DFT results

When vanadium disulfide (VS₂) (Fmm2) is calculated with HSE06 hybrid DFT, the calculated smallest direct gap is 0.93 eV. When RbLiScF₅ (C2/c) is calculated with HSE06 hybrid DFT, the calculated smallest direct gap is 9.10 eV and the calculated SOC-corrected band gap is 9.10 eV. When CsKWS₄ (P2₁/m) is calculated with HSE06 hybrid DFT, the calculated smallest direct gap is 2.90 eV, the calculated SOC-corrected band gap is 2.88 eV and the calculated direct band gap with SOC is 2.89 eV. When Na2Y2NpS6 (C2/m) is calculated with HSE06 hybrid DFT, the calculated smallest direct gap is 3.06 eV. When HgRh(SO4)2 (P-1) is calculated with HSE06 hybrid DFT, the calculated smallest direct gap is 1.61 eV and the calculated SOC-corrected band gap is 1.49 eV. When Cs3Rb2VF9 (P-1) is calculated with HSE06 hybrid DFT, the calculated smallest direct gap is 3.41 eV. When Ir(HF₂)F₄ (C2/m) is calculated with HSE06 hybrid DFT, the calculated smallest direct gap is 1.94 eV. We ran HSE06 hybrid DFT on Re2Sb4O13 (P-1) and found that its calculated smallest direct gap is 3.76 eV, its calculated SOC-corrected band gap is 3.67 eV and its calculated direct band gap with SOC is 3.74 eV. We ran HSE06 hybrid DFT on C₈H₁₀N₈O₄Zn₂ (C2/c) and found that its calculated smallest direct gap is 5.38 eV and its calculated SOC-corrected band gap is 5.38 eV. When AcZrSbO₆ (P3̄1c) is calculated with HSE06 hybrid DFT, the calculated smallest direct gap is 5.18 eV, the calculated SOC-corrected band gap is 5.10 eV and the calculated direct band gap with SOC is 5.10 eV. When C18H26Mo4N6O14 (P-1) is calculated with HSE06 hybrid DFT, the calculated smallest direct gap is 3.83 eV and the calculated SOC-corrected band gap is 3.83 eV. When NaNd(SO₄)₂·H₂O (P3₁21) is calculated with HSE06 hybrid DFT (remark: 4f levels left out), the calculated smallest direct gap is 7.79 eV.